formula; space group; case; functional; remark; result
HoRuSi(0 0 1); Pnma, no. 62; Ho termination above Si; r2SCAN meta-GGA; -; specific surface energy 1.74 J m⁻²
MgPd₂PtO₆; Cmmm, no. 65; Co-on-Mg substitution (CoMg), in equilibrium with the phases into which the crystal would decompose; r²SCAN with HSE06 band edges; -; formation energy with the Fermi level at midgap 1.01 eV
stannite Cu₂ZnSnS₄; -; Sn vacancy (VSn), in the growth that favours it most; r²SCAN with HSE06 band edges; -; formation energy with the Fermi level at midgap 3.24 eV
Hf₅Ge₀.₇₅Sn₂.₂₅; P6₃/mcm, no. 193; random alloy; r2SCAN meta-GGA; -; "mixing energy per atom (ΔE_mix) 15.5 meV atom⁻¹; regular-solution coefficient of the mixing energy 0.220 eV per shared site; crystal density 11.92 g/cm³; relative volume deviation from Vegard's law 0.2 %"
PbTaS₂(101̄1); P6₃/mmc, no. 194; half a layer of Pb termination above S; r2SCAN meta-GGA; -; specific surface energy 1.07 J m⁻²
SrAu₂Al₂(1 1 2); P4/nmm, no. 129; AuAl termination above Sr₂Au₂Al₂; r2SCAN meta-GGA; -; mean in-plane tensile surface stress 0.7 N/m
ordered Mg₀.₂₅Zn₀.₇₅S(0 0 1); Pm, no. 6; ZnS termination above MgS and, on the other side, ZnS termination above ZnS and MgS; r2SCAN meta-GGA; -; "mean E_surf 0.49 J m⁻²; average of the principal surface stresses (mean of both faces, tension positive) 0.1 N/m"
kyanite-type Al₂GeO₅; -; Al vacancy (VAl), site 2i at 0.04 0.32 0.3, in the growth that favours it most; r²SCAN with HSE06 band edges; further charges may be stable; formation energy with the Fermi level at midgap 3.71 eV
NaCrF₆(1 0 1); Pnma, no. 62; 2 F (out of 3 F) termination above F, F (out of 3 F) and Cr; r²SCAN+U; -; calculated band gap at the surface 0.51 eV
Zr₃SnO₈(1 1 1); P4̄3m, no. 215; O termination above 3 O, from the bulk band edges; r2SCAN meta-GGA; -; EA 2.94 eV
MgHf₂O₅(0 0 1); Cmcm, no. 63; O termination above HfO, from the bulk band edges; HSE06 hybrid DFT; -; EA 0.98 eV
YInF₆; Fm3̄m, no. 225; Mg-on-In substitution (MgIn); r²SCAN with HSE06 band edges; further charges may be stable; "acceptor level (-/0) above Ev 3.17 eV; acceptor level (-/0) below Ec 5.12 eV"